| Formula | Symmetry | Case | Method | Remark | Computed band gap [eV] | measured |
|---|---|---|---|---|---|---|
| SnSi2 | I41/amd | -2.25% biaxial strain in the (001) plane, other dimensions held | LDA | doubtful: the gap is so narrow that the bands may be crossed or inverted | 0.0 | - |
| Lu₂S₂BrI | Pmm2, no. 25 | - | DSH+SOC | - | 4.3 | - |
| PdP₂ (palladium diphosphide) | C2/c, no. 15 | - | r2SCAN | - | 0.5 | band gap 0.65 eV |
| HgMg₃Se₄ | P-43m, no. 215 | - | WC | - | 1.3 | - |
| Al₂Te₂S | P1, no. 1 | - | r2SCAN | - | 1.7 | - |
| Li2SnO3 | C2/c | - | HSE06 | - | 4.1 | - |
| HfZrO₄ (HZO) | P-4m2, no. 115 | - | r2SCAN | - | 4.8 | - |
| Ta₂WCu | Fm-3m, no. 225 | - | PBEsol | - | 0.0 | - |
| AgLi₂LaP₂ | P-3m1, no. 164 | +1.5% uniaxial strain along [0001] | HSE06 | doubtful: the k-points may have missed a band edge, or a crossing of bands | 0.8 | - |
| GaAl₂N₂P | Cm, no. 8 | +1.2% biaxial strain in the (100) plane | LDA | - | 0.2 | - |
| VPd2Pt | P4/mmm | - | r2SCAN | - | 0.0 | - |
| Lu₂PbI₂ | R-3m, no. 166 | -2.25% biaxial strain in the (0001) plane, other dimensions held | HISS | - | 0.3 | - |
| K₆Cu₂IBr₃ | C2, no. 5 | on the lattice of K6Au2IBr3 | r2SCAN | - | 2.5 | - |
| BeZn₂CdSeTe₃ | Pm, no. 6 | at 8 GPa | HSE06 | - | 2.0 | - |
| Ru₂Si | Fm-3m, no. 225 | at 12 GPa | HSE06 | - | 0.0 | - |
| Tl₃NbO₄ | Imm2, no. 44 | - | r2SCAN0 | - | 4.3 | - |